Computed values

crystal & system & functional & remark & result \\
\hline
W(110) (clean surface) & reaction HfCp(NMe2)3 → C11H22HfN3* + H* (by C-H scission; HfCp(NMe2)3 = (cyclopentadienyl)tris(dimethylamido)hafnium) at a full inhibitor layer of trimethoxy(phenyl)silane (bound by SiPh(OMe)3 → SiC9H13O3* + ½ H2; 1.3 per nm²), supercell area of 1.48 nm² & r2SCAN+rVV10 & - & interatomic distance between the reacting carbon and hydrogen atoms at the transition state 1.64 Å; interatomic distance between the reacting hydrogen and tungsten atoms at the transition state 1.82 Å; interatomic distance between the reacting carbon and tungsten atoms at the transition state 2.53 Å \\
gaseous C2F5Br⁺ & doublet, cation of: bromopentafluoroethane & ωB97X-D3(BJ) & - & per-atom C Hirshfeld spin population 0.00; Hirshfeld spin on Br 0.98 \\
wurtzite CoO(0001) with 5.7 bridging OH per nm² (a model of cobalt's native oxide) & reaction Ru(tmm)(CO)3 → C7H5O3Ru* + H* (by C-H scission, and then H2O leaves to the gas, taking the surface's OH with it; Ru(tmm)(CO)3 = tricarbonyl(trimethylenemethane)ruthenium), 1.40 nm² cell & HSE06-D3(BJ)//r2SCAN+rVV10 & not checked against measurements & reaction energy to the adsorbed products relative to the separated reactants (annealed surface) -0.21 eV; net reaction energy with reactants and products at infinite separation and the surface annealed 1.16 eV; by-product desorption energy 1.38 eV \\
fluorinated monoclinic HfO2(-111), with 18.3 F per nm² & O atom (bonded to C, and to Hf of the surface; accepting an H bond from O) of intact adsorbed hexafluoroacetylacetone (enol), coverage 0.76 per nm² & r2SCAN+rVV10 & the surface is metastable, as it has a lower form; a bond of the surface opens & length of the O–C bond 1.25 Å; interatomic distance of the O-Hf bond (adsorbate to substrate) 2.29 Å; H···acceptor distance of the hydrogen bond accepted from O 2.29 Å; height relative to the topmost heavy atom of the surface before adsorption 0.1 Å \\
Mo(NMe2)4 adsorbed on α-cristobalite SiO2(101) with 2.4 OSiMe3 and 2.4 OH per nm² & coverage 0.61 × 10¹⁴ cm⁻², molecular state & r2SCAN+rVV10 & not checked against measurements; one of several forms of this termination & adsorption energy, negative when adsorption is favourable -0.62 eV \\
Al₂O₃ on gallium-terminated (001) GaSb & Al atom (bonded to 5 O at 1.78 to 1.98 Å; 5.5 Å into the amorphous Al2O3 from the interface) in a stack & r2SCAN ΔSCF on HSE06 geometries & atoms' shifts narrowly missed their lab check; one small model of the interface; the frozen core made Al's shifts 12% off in test molecules & Al 2p core-electron binding energy shift (ΔCEBE), with the a-Al₂O₃ interior average set to zero 0.63 eV \\
zinc-blende ZnS(110) with 1 ML of H₂S (one per surface Zn), one-third dissociated into SH and H & band of the bend of SH bonded to Zn (mixed with the bend of SH bonded to three Zn; one mode per cell), simulation cell of 1.2 nm² & rev-vdW-DF2 & not checked against measurements & IR intensity per cell with the field normal to the surface 2.3 km/mol \\
B4 zinc monoxide & C-for-O substitution, charge -1, spin 1/2, about C1 symmetry, nucleus: Zn with 1 C at 1.95 Å and 3 O at 1.98 to 2.04 Å, 1.95 Å from the atom with the most spin & DD-PBE0 on HSE06 geometries & - & quadrupole coupling constant of ⁶⁷Zn -21.6 MHz; Voronoi spin population of the atom 0.044 electrons \\